First-principles data

r²SCAN run on CsMn2P2 (I4/mmm, No. 139) finished: E_f = -0.68 eV/atom
r²SCAN run on ZnWO4 (P2/c, No. 13) finished: electronic contribution to the dielectric constant from r2SCAN = 4.95
QSGW with the vertex run on minrecordite (CaZn(CO3)2) finished: QP energy gap at the vertex-corrected QSGW level = 8.64 eV, lowest direct QP bandgap (QSGW incl. vertex correction) = 9.60 eV
r²SCAN+rVV10 run on Nb5GaSn2 (I4/mcm, No. 140) finished: incompressibility = 172 GPa
r²SCAN+rVV10 run on CsTeF5 (Pnma, No. 62) finished: net spin moment = 0.00 μB/atom
r²SCAN+rVV10 run on LiBC (P6_3/mmc, No. 194) finished: mean atomic volume = 7.5 Å³/atom
HSE06 run on BaCu2O2 (I4_1/amd, No. 141) finished: calculated bandgap = 2.58 eV
the study of adsorption in HSE06 (starting from r²SCAN's structures) run on Sm3AgSiS7 (P63), (10-10) surface (remark: at this coverage) finished: Ead of H using HSE06 = 1.03 eV